Calculations on a neutral Al antisite on the Cu site in Cu3Al [P63/mmc] (24-atom host supercell, Al-rich regime) with PET-OMAD-S (machine-learned potential) yield a formation energy E_f of -0.4 eV. Calculations on a neutral Cu interstitial in paraelectric SbSI (24-atom cell, μi = μi(pure element)) with rVV10 yield a formation energy E_f of 1.1 eV. With DFT-PBEsol, we obtain for a neutral vacant Co site in W2IrCo [P4/mmm] (32-atom cell, μi = μi(pure element)) a formation energy E_f of 3.2 eV. Calculations on a neutral In antisite on the P site in In2GaP2As [P-3m1] (24-atom cell, μi = μi(pure element)) with DFT-PBEsol yield a formation energy E_f of 0.3 eV. With DFT-r2SCAN, we obtain for a neutral vacant O site in PbRu2O6 [P-31m] (27-atom cell, μi = μi(pure element)) a formation energy E_f of 2.9 eV. With r²SCAN+rVV10, we obtain for a neutral vacant Ge site in RuNiGe4 [Fmmm] (24-atom cell, μi = μi(pure element)) a formation energy E_f of 1.2 eV. Calculations on a neutral Al antisite on the Ga site in RuGa2Al6 [P31m] (27-atom cell, μi = μi(pure element)) with DFT-HSE06 (remark: doubtful: it includes the strain energy of another functional's geometry) yield a formation energy E_f of 0.2 eV. With DFT (LDA), we obtain for a neutral Ag antisite on the In site in Mg9AgIn2 [P4/mmm] (48-atom cell, μi = μi(pure element)) (remark: doubtful: it includes the strain energy of another functional's geometry) a formation energy E_f of 0.2 eV. Calculations on a neutral Ga-on-In antisite in In2Ga3As3Sb2 [I-4m2] (30-atom cell, from the pure elements) with WC (remark: doubtful: it includes the strain energy of another functional's geometry) yield a formation energy E_f of -0.2 eV. Calculations on a neutral O interstitial in CaMnRhP2 [I-4m2] (25-atom cell, μi = μi(pure element)) with N12 (remark: doubtful: it includes the strain energy of another functional's geometry) yield a formation energy E_f of -1.6 eV. Calculations on a neutral O interstitial in AuCuSi [F-43m] (24-atom cell, μi = μi(pure element)) with DFT-r2SCAN (remark: doubtful) yield a formation energy E_f of -1.2 eV. Calculations on a neutral vacant N site (next to 6 Zr) in Zr3TaN4 [R-3m] (32-atom cell, μi = μi(pure element)) with DFT-HSE06 (remark: doubtful: it includes the strain energy of another functional's geometry) yield a formation energy E_f of 3.2 eV. With r²SCAN+SOC, we obtain for a neutral W vacancy (site 4 of 6) in HfTiW14 [Cmmm] (32-atom cell, from the pure elements) (remark: doubtful: it includes the strain energy of another functional's geometry) a formation energy E_f of 4.1 eV. Calculations on a neutral Pb-on-Sn antisite (site 1 of 2) in PbSnO3 [C2/c] (40-atom cell, from the pure elements) with GAM (remark: doubtful: it includes the strain energy of another functional's geometry) yield a formation energy E_f of 3.0 eV. With rev-vdW-DF2, we obtain for a neutral C vacancy in Ca2NiC2 [P-3m1] (30-atom cell, from the pure elements) (remark: doubtful: it includes the strain energy of another functional's geometry) a formation energy E_f of 1.6 eV. Calculations on a neutral vacant N site in Zr3TaC2N2 [R-3m] (32-atom cell, μi = μi(pure element)) with DFT-r2SCAN yield a formation energy E_f of 3.4 eV. Calculations on a neutral vacant Te site in LaYSbTe [R3m] (28-atom cell, μi = μi(pure element)) with PET-OMAD-S (machine-learned potential) yield a formation energy E_f of 3.4 eV. Calculations on a neutral vacant Au site in Ca3Pd2Au [Cmmm] (24-atom cell, μi = μi(pure element)) with PET-OMat-S (machine-learned potential) yield a formation energy E_f of 1.4 eV. With DFT-HSE06, we obtain for neutral interstitial Y in Y8Ni [P-62m] (27-atom host supercell, Ni-rich regime) (remark: doubtful: it includes the strain energy of another functional's geometry) a formation energy E_f of 1.9 eV. With DFT-PBEsol, we obtain for a neutral vacant Pt site (site 3 of 4) in Ca2ScPt7P3 [I-4m2] (26-atom cell, μi = μi(pure element)) a formation energy E_f of 1.9 eV. Calculations on a neutral Ru vacancy (site 1 of 2) in Ru3CoRh2Al6 [Cmmm] (36-atom cell, from the pure elements) with DFT-HSE06 (remark: doubtful: it includes the strain energy of another functional's geometry) yield a formation energy E_f of 2.2 eV. With DFT-HSE06, we obtain for a neutral vacant Ga site in AuGaSe2 [P42/m] (32-atom cell, μi = μi(pure element)) (remark: doubtful: it includes the strain energy of another functional's geometry) a formation energy E_f of 4.0 eV. Calculations on a neutral vacant Hf site in ScHfPt4Si2 [Amm2] (32-atom cell, μi = μi(pure element)) with r²SCAN+SOC (remark: doubtful: it includes the strain energy of another functional's geometry) yield a formation energy E_f of 3.4 eV. Calculations on a neutral Si vacancy (site 4 of 4) in SnSi7C8 [C2] (48-atom cell, from the pure elements) with DFT-PBEsol yield a formation energy E_f of 8.1 eV. With DFT-PBEsol, we obtain for a neutral Br vacancy (next to 1 Sc) in KNa2ScBr6 [R3] (40-atom cell, from the pure elements) a formation energy E_f of 3.6 eV. With TM, we obtain for a neutral S-on-Pt antisite (next to 6 Se) in SnPt2S2Se4 [P3m1] (36-atom cell, from the pure elements) (remark: doubtful: it includes the strain energy of another functional's geometry) a formation energy E_f of 2.0 eV. Calculations on a neutral vacant Ru site in RuIr2Co [I-4m2] (32-atom cell, μi = μi(pure element)) with DFT-r2SCAN (remark: doubtful: the cells may be in different spin or electronic states, so their differences needn't come from the stated change) yield a formation energy E_f of 0.2 eV. Calculations on a neutral Zn antisite on the Cd site (next to 4 S) in Cd2Zn5S6Se [R3m] (42-atom cell, μi = μi(pure element)) with DFT (LDA) (remark: doubtful: it includes the strain energy of another functional's geometry) yield a formation energy E_f of -0.2 eV. With PET-OMat-S (machine-learned potential), we obtain for a neutral Ba vacancy (site 2 of 2) in KBa2TlI6 [R3] (30-atom cell, from the pure elements) a formation energy E_f of 6.1 eV. Calculations on a neutral vacant Cu site (11-fold site) in Cu2Te [Cmcm] (36-atom host supercell, Te-rich regime) with DFT-r2SCAN (remark: doubtful: it includes the strain energy of another functional's geometry) yield a formation energy E_f of 0.3 eV. Calculations on a neutral La vacancy in BaMg3La2 [P4/mmm] (24-atom cell, from the pure elements) with MACE-MPA-0 (machine-learned potential) yield a formation energy E_f of 1.6 eV. Calculations on neutral interstitial N in Al5N4P [I-4m2] (50-atom cell, μi = μi(pure element)) with MACE-MPA-0 (machine-learned potential) yield a formation energy E_f of -0.1 eV.